According to r²SCAN, an O atom (bonded to 1 In, 1 Ga and 1 Zn; 3.80 Å from the defect) at an O vacancy holding one H (charge +1; as H on metal; the missing O was bonded to 2 In, 1 Ga and 1 Zn; nearest metals In at 2.0 Å, Zn at 2.2 Å, In at 2.8 Å, Ga at 3.3 Å and Ga at 3.5 Å) in a-InGaZnO4 (cooling rate 270 K/ps) (remark: such values missed their lab check; a learned potential made the glass; includes a lasting rearrangement of the glass) has a nuclear quadrupole coupling constant C_Q of ¹⁷O of 3.43 MHz and a ηQ of 0.44.